Calculated properties

## V5Mn4Os in P4/mmm, (112) surface
DFT (r2SCAN) results
surface energy: 2.64 J/m2

## SrAgTeF in P4/nmm
DFT (r2SCAN) results
shear modulus: 23 GPa
Young's modulus: 60 GPa

## Ba(BrO$_3$)$_2$ in C2/c, No. 15
diffusion Monte Carlo on cohesion (with LDA's fixed nodes, against r²SCAN+rVV10) results
correction by diffusion Monte Carlo to the cohesive energy: -0.26 eV per atom

## LiDy6S8 in C2/m
DFT (r2SCAN) results
formation energy: -2.31 eV/atom

## AgBiS$_2$ in R$\bar{3}$m, No. 166
DFT (r2SCAN) results
formation energy: -0.31 eV/atom
lab value: AgBiS2 (phase not stated): formation enthalpy -118.6 kJ/mol (298 K, EMF)

## hR24-WB$_3$ in R$\bar{3}$m, No. 166
DFT (r2SCAN) results
density: 9.82 g/cm³
energy above competing phases: -23 meV/atom
cohesive energy: 6.95 eV/atom
states at Fermi level: 0.09 per eV per atom

## HfZrC(100) surface in C2/m, No. 12
DFT-PBEsol results
surface energy: 1.71 J/m2

## AgSn$_3$Te$_4$ in Pm$\bar{3}$m, No. 221
r²SCAN+rVV10 results
density: 6.85 g/cm³
energy above competing phases: 41 meV/atom
cohesive energy: 3.15 eV/atom
states at Fermi level: 0.41 per eV per atom

## HfTaNb$_{14}$(111) surface in Cmmm, No. 65
DFT (r2SCAN) results
surface energy: 2.19 J/m2

## ZnCrO(AsO$_4$) in C2/c, No. 15
r²SCAN+U results
net magnetic moment: 0.00 μB/atom

## TaFeP in Pnma, (210) surface, no spin
DFT (r2SCAN) results
work function: 4.37 eV

## CdAsP in I2$_1$2$_1$2$_1$, No. 24
AFQMC on the volume (against r²SCAN) results
correction by AFQMC to the volume: -2.2 %

## Si$_2$BP(211) surface in I$\bar{4}$2d, No. 122
r²SCAN+rVV10 results
remark: may be polar
surface energy: 1.97 J/m2

## WAl$_4$ in Cm, No. 8, compare: mixture
DFT (LDA) results
volume in LDA: 15.50 Å³ per atom
formation energy in LDA: -0.158 eV per atom

## half-Heusler LiMgSb in F-43m
r²SCAN+rVV10 results
formation energy: -0.47 eV/atom

## MgFeCr$_4$O$_8$ in F$\bar{4}$3m, No. 216
r²SCAN+U results
bulk modulus: 190 GPa

## Hf3MnN in Cmcm
DFT (r2SCAN) results
volume: 16.4 Å³/atom

## spinel ZnIn$_2$O$_4$ in Fd$\bar{3}$m, No. 227
r²SCANh results
computed least direct gap: 2.82 eV
density: 6.77 g/cm³
energy above competing phases: 32 meV/atom

## CaNiBN in P4/nmm, No. 129
r²SCAN+DMFT at 600 K results
magnetic ions' share of the states at the poorer edge of the gap by DMFT, taken as 0 if there is no gap or a wide band sets it: 0.00 %

## KNb$_4$O$_5$F in P4/mmm, No. 123
PBEsol+DMFT at 600 K results
magnetic ions' share of the states at the poorer edge of the gap by DMFT, taken as 0 if there is no gap or a wide band sets it: 0.00 %

## Mo2O3 in R-3c
r²SCAN+U results
shear modulus: 59 GPa
Young's modulus: 161 GPa

## Ba$_2$Ta$_2$O$_7$ in Cmcm, No. 63
DFT (r2SCAN) results
Debye mean of the sound speeds: 3.18 km/s
highest sound speed in any direction: 6.56 km/s
lowest sound speed in any direction: 2.16 km/s
acoustic impedance of a polycrystal: 38.9 MRayl
least lattice thermal conductivity at 300 K by Cahill's model: 0.91 W/(m K)

## Ge$_3$Te$_4$ in R$\bar{3}$m, No. 166
DFT (r2SCAN) results
bulk modulus: 29 GPa

## NaAlS$_2$ in I$\bar{4}$2d, No. 122
r²SCAN+rVV10 results
volume: 22.1 Å³/atom